Computed values

With PBE0-D3(BJ)//ωB97X-D3(BJ), we obtain for gaseous GaCl2(iPr-amd) (name: dichloro(N,N'-diisopropylacetamidinato)gallium) (remark: not checked against measurements) an ionisation energy (vertical) of 8.15 eV, an IE_ad of 7.82 eV, an EA (adiabatic) of 0.30 eV and an anion VDE of 2.14 eV.
Calculations on Bi on Sn's site in rutile SnO2 (space group P42/mnm) (net spin 0 μB at charge +1 and 1 μB at charge 0) with HISS (remark: such values missed their lab check) yield a Franck–Condon relaxation energy in charge state +1 after a vertical transition from charge state 0 of 1.16 eV, a HR factor, q = +1, starting at the q = 0 geometry of 18, an effective phonon energy at charge +1, +1/0 configuration coordinate of 62 meV, an effective phonon energy at charge 0, +1/0 configuration coordinate of 58 meV and a PL FWHM (0 K, hole capture, initial charge 0) of 0.62 eV.
Calculations on V on Si's site at the perfect screw dislocation in SiC (space group F-43m) (Burgers vector 1/2⟨110⟩, line along ⟨110⟩, core structure: glide set, reconstructed with a double period, one defect per 12.3 Å of line) with r²SCAN (remark: this method missed its lab check in Si) yield a defect–dislocation binding energy at midgap E_F, q = 0 at the core and q = +1 in the bulk, positive for attraction of 0.97 eV, a dislocation binding energy of the defect with charge +1, positive if attractive of 0.85 eV and a dislocation binding energy of the defect with charge 0, positive if attractive of 1.18 eV.
Calculations on an interstitial Pt atom in BiSbTe3 (space group P2/m, No. 10) (ordered compound, μ_i set to the pure elements) with HSE06 (remark: an unsure finite-size correction; a lower state may be missing; a hybrid suits this metal reservoir poorly; not checked against measurements) yield an energy of defect formation with the Fermi level at the gap centre of 0.18 eV, a ground-state defect charge for E_F − E_V = E_g/2 of 0.00 e and a formation energy in the 0 charge state with the Fermi level at the valence band maximum of 0.18 eV.
Calculations on ZrSi2 (space group Cmcm) (C49 structure, axes c < a < b, in tension along [001], other stresses relaxed) with r²SCAN (remark: past the first instability in r2SCAN) yield a bond length d of the most stretched Si–Si pair at a tensile strain of 10% of 2.487 angstrom, a bond length d of the most stretched Si–Si pair at a tensile strain of 12.5% of 2.511 angstrom, a bond length d of the most stretched Si–Si pair at a tensile strain of 15% of 2.534 angstrom, a bond length d of the most stretched Si–Si pair at a tensile strain of 17.5% of 2.562 angstrom, a bond length d of the most stretched Si–Si pair at a tensile strain of 20% of 2.599 angstrom and a bond length d of the most stretched Si–Si pair at a tensile strain of 22.5% of 2.638 angstrom.
With HSE06+D3(BJ)//r2SCAN+rVV10, we obtain for Zn_6 on single-layer WS2 (no chemical reaction with the support) (remark: the same calculation in r2SCAN+rVV10 missed its lab check; a larger cell may hold a lower, longer shape) a relative energy of the upright or heaped isomer with respect to the flat-lying isomer of 0.37 eV.
With ωB97X-D3(BJ), we obtain for the pre-reaction complex of the gas-phase protolysis Si(OCH3)3(OH) + H2O → Si(OCH3)2(OH)2 + CH3OH (spin-zero state) an entropy change from the isolated reactants at 298 K and 1 bar of -136.3 J/(mol K) and a total Hirshfeld charge of the reactant 1 fragment of -0.03 e.
With optB86b-vdW on r2SCAN geometries, we obtain for vacancy-mediated Cd diffusion in molybdenum monocarbide (space group P-6m2, No. 187) (substituting for Mo, as a complex with a vacant Mo site) (remark: not checked against measurements; activation energies built on it missed their lab check) an activation energy for migration within the (001) plane of 3.69 eV, an upper bound on the migration barrier for three-dimensional diffusion of 3.84 eV and a peak energy of the highest impurity–vacancy exchange step, measured from the most strongly bound impurity–vacancy pair of 2.11 eV.
Calculations on a complex of Y at the Zr position and Ga at the Hf position in ordered Hf0.5Zr0.5O2 (space group Pc, No. 7) (polar orthorhombic phase, Hf and Zr in alternate (001) planes, charge -1, spin 1/2, about C1 symmetry, nucleus: Zr with 7 O at 2.00 to 2.30 Å, 3.15 Å from the atom with the most spin) with PBEsol on HSE06 geometries (remark: this charge is never the stable one) yield a quadrupolar coupling constant of ⁹¹Zr of 43.1 MHz and a Voronoi atomic spin population ρ of -0.003 electrons.
Calculations on a complex of an interstitial H atom and La at the Hf position in hafnium(IV) silicate (space group I4_1/amd, No. 141) (charge +2, spin 1, about C1 symmetry, nucleus: O with 1 Si at 1.66 Å and 2 Hf at 2.20 to 2.31 Å, 7.76 Å from the atom with the most spin) with HSE06 (remark: the defect's images may have set the spin's place) yield a ¹⁷O isotropic hyperfine coupling constant of -29.8 MHz, an axial component of the ¹⁷O hyperfine tensor, (A∥ − A_iso)/2 of -32.3 MHz, a Voronoi atomic spin population ρ of 0.388 electrons, a s-orbital spin population in the atom's PAW sphere of 0.010 electrons and a N_p↑ − N_p↓ in the atom's PAW sphere of 0.334 electrons.
With r2SCAN molecular dynamics, we obtain for one impact of a neutral 25 eV H atom on monolayer WSe2 (normal incidence, on a line 0.51 Å from Se at the top and 1.48 Å from W 1.7 Å below the top, slab at 0 K, depth measured down from the highest host atom, negative above it) (remark: the pseudopotentials make the closest collision's repulsion too low; one trajectory, not a mean) a slab kinetic energy at 15.5 fs of 1.42 eV and a slab kinetic energy at 56 fs of 0.66 eV.
Calculations on C on N's site next to S on N's site in wurtzite AlN (space group P63mc) (charge 0, atom: S with 4 Al at 2.20 to 2.23 Å, part of the defect) with r2SCAN ΔSCF (remark: such values missed their lab check, which had only other elements) yield a S 2p core-level binding energy shift relative to substitutional S on the N site in charge state +1 of -0.62 eV, an initial-state term of ΔE_B(S 2p) (reference: S on the N site, defect charge +1) of -0.60 eV and a S 2p XPS shift due to final-state effects (referenced to sulfur substituting for nitrogen in the +1 charge state) of -0.02 eV.
Calculations on peracetic-acid-mediated oxidation of the Si-Si bond of Si(OH)3-Si(GeH3)3 (cluster model for SiGe) in water (explicit solvation by 3 extra waters, 1 molar etchant, oxidation in more than one elementary step) with r2SCAN-D4/SMD//B3LYP-D4 (remark: this method missed its lab check) yield a ΔG of the reactant complex vs. separated reactants (25 °C) of 8.7 kJ mol⁻¹, a ΔG_TS1 referenced to the separate reactants (Si–O bond making and H transfer, T = 25 °C) of 62.0 kJ mol⁻¹, a relative Gibbs energy of intermediate 1 (adduct, 25 °C, separated reactants = 0) of 43.5 kJ mol⁻¹, a G(INT2, adduct) − G(separated reactants) at 25 °C of 35.5 kJ mol⁻¹, a free energy of transition state 3 relative to the isolated reactants, Si-O bond forming while the Si-Si and O-O bonds break with H transfer, 25 °C of 29.4 kJ mol⁻¹ and a relative Gibbs energy of the post-reaction complex (25 °C, separated reactants as zero) of -494.5 kJ mol⁻¹.
With LAK on r2SCAN geometries, we obtain for an In atom (bonded to 5 O; to 6 O without the defect; 3.66 Å from the defect) at an O vacancy with one H 2.8 Å away (charge -1; as H on metal; the missing O was bonded to 2 In and 1 Zn; the metals nearest to the vacant site are In at 1.8 Å, Zn at 1.9 Å, In at 2.5 Å, Zn at 2.7 Å and In at 3.6 Å) in amorphous In-Zn-O with In:Zn = 5:1 (remark: such values missed their lab check, which had only other elements; a learned potential made the glass; it may ionize in a larger cell; metals trap two of the electrons, and in HSE06 such forms are almost never as stable as charge +1) a nuclear quadrupole interaction constant C_Q(¹¹⁵In) of 294 MHz.
With r²SCAN, we obtain for an In atom (bonded to 6 O; 2.76 Å from the defect) at an O vacancy (charge +2; the missing O was bonded to 1 In, 2 Ga and 1 Zn; nearest metals Zn at 2.4 Å, Ga at 2.5 Å, In at 2.8 Å, Ga at 2.9 Å and Ga at 3.5 Å) in amorphous In-Ga-Zn oxide (In:Ga:Zn = 3:2:1) (remark: not checked against measurements; a learned potential made the glass; without the cell's charged background, about 0.2 eV higher per unit of positive charge; with the core hole its sign may differ) an initial-state contribution to the In 1s binding energy shift from the average over In atoms in the defect-free film of 0.08 eV and a defect-induced initial-state shift in the In 1s binding energy of the same atom of -0.02 eV.
With r2SCAN ΔSCF on r2SCAN+rVV10 geometries, we obtain for an F atom (bonded to Si of the surface; one of 2 alike) of reacted XeF2 (split into Xe (with no bond to the surface) and 2 × F (on Si)) on Si(100)-(2×1) with every dimer capped by one NH2 and one H, the NH2 groups aligned on one side of the row (adsorption density 0.85 nm⁻²) (remark: its lab check passed, but had no case like this; other products may be lower) a BE(F 1s) relative to E_vac of the surface prior to adsorption (single-line experimental calibration) of 689.89 eV.
Calculations on the gas-phase abstraction Ru(dmbd)(CO)3 + Br → Ru(CH3C(CH2)C(CH2)CH2)(CO)3 + HBr (dmbd: 2,3-dimethylbutadiene) with ωB97M-V//ωB97X-D3(BJ) (remark: this method missed its lab check on transition metals' reaction enthalpies) yield an enthalpy change from reactants to products at 298 K of 32.4 kJ mol⁻¹, a reaction free energy ΔG at 100 °C and 1 bar of 20.9 kJ mol⁻¹, a reaction free energy ΔG at 200 °C and 1 bar of 17.5 kJ mol⁻¹, a reaction free energy ΔG at 300 °C and 1 bar of 14.0 kJ mol⁻¹ and a reaction free energy ΔG at 400 °C and 1 bar of 10.4 kJ mol⁻¹.
With HISS, we obtain for N-for-Si substitution near the Si3N4/Si(001) interface (d_int = 2.1 Å (in Si, from interface #1)) (remark: one site in one model; includes a wider rearrangement of the stack; the same calculation in HSE06 missed its lab check) a (+1/0) charge transition level above the Si VBM of 0.64 eV, a (0/-1) charge transition level above the Si VBM of 1.25 eV and a (-1/-2) charge transition level above the Si VBM of 1.35 eV.
Calculations on Cu on Si's site near the interface of pseudomorphic Si0.75Ge0.25 on Si(001) (2.0 Å into the Si from interface 1, at a site bonded to 4 Si) with HSE06 (remark: one site in one model; one charge is only metastable) yield a vertical CTL from q = +1 to q = 0 with respect to the Si0.75Ge0.25 VBM of 0.00 eV, a lattice relaxation energy following the vertical +1 → 0 transition of 0.09 eV, a vertical CTL from q = 0 to q = +1 with respect to the Si0.75Ge0.25 VBM of -0.17 eV, a lattice relaxation energy following the vertical 0 → +1 transition of 0.07 eV and a configuration coordinate displacement ΔQ for the +1/0 transition of 1.9 amu^½ Å.
With LDA, we obtain for a SnS2-supported ZrSSe layer (Se-Zr-S bottom to top) under the AbC AcB → AbC BaC sliding transition (anion positions in capital letters, lowest plane first, strained to remove the lattice mismatch) (remark: not checked against measurements; the LDA lacks long-range dispersion) an interlayer binding energy per unit area for the AbC BaC stacking of 12.59 meV/Å².
Calculations on the etch step (*Ge)2GeCl2 → the surface without it + GeCl2(g) (GeCl2 leaving; once the site has reacted with 1 HCl) on Cl/Si0.5Ge0.5(100)-(2×1) at a coverage of one Cl on each dimer atom (at the Ge that starts bonded to Cl at 2.17, Cl at 2.18, Ge at 2.45 and Ge at 2.46 Å, whose 2.45 Å bond breaks, whose 2.46 Å bond breaks, 1.22 nm² cell) with HSE06-D3(BJ)//r2SCAN+rVV10 with a ωB97M-V cluster correction (remark: r2SCAN+rVV10 missed its lab check on barriers; includes the strain of a crowded layer; one random arrangement of the alloy) yield an activation energy of 1.77 eV, an energy barrier for the reverse reaction, starting from an intermediate of 1.06 eV and an overall E_a (max. rise from any state to a later one, incl. desorption) of 2.10 eV.
With DD-r2SCAN, we obtain for Si on N's site next to interstitial H in beta-Si3N4 (space group P63/m) (on the N site with 3 Si neighbours at a mean 1.73 Å, net spin 0 μB at charge +2 and 1 μB at charge +1, in a metastable form at charge +1) (remark: one charge is never the lowest (negative U); the pair isn't bound at some charges) a configuration coordinate displacement ΔQ for the +2/+1 transition of 2.26 amu^½ Å and a maximum ionic displacement between the +2 and +1 charge states of 0.34 angstrom.
Calculations on Be on C's site next to a vacancy of C in C (space group Fd-3m) (charge -2, spin 1, about C3v symmetry, nucleus: C with 4 C at 1.52 to 1.56 Å, 1.52 Å from the atom with the most spin, mean of 3 alike) with r2SCAN on HSE06 geometries (remark: in a test radical the isotropic part was over 25% off the all-electron value) yield an isotropic ¹³C hyperfine coupling constant of -9.13 MHz and a ¹³C anisotropic hyperfine parameter b (A∥ = a + 2b) of 0.56 MHz.
Calculations on the reaction Ta(NH3)I5* → TaI5* + NH3* on N-terminated ε-TaN(10-11) with harmonic transition-state theory on optB88-vdW//rev-vdW-DF2 (remark: the same calculation in rev-vdW-DF2 missed its lab check on barriers; the path may rise further; only an estimate, as no saddle converged; a reactant or product has no intact minimum; further bonds break past the saddle) yield a decadic logarithm of the forward rate coefficient in s⁻¹ at 200 °C of 12.5, a decadic logarithm of the forward rate coefficient in s⁻¹ at 300 °C of 12.6 and a decadic logarithm of the forward rate coefficient in s⁻¹ at 400 °C of 12.7.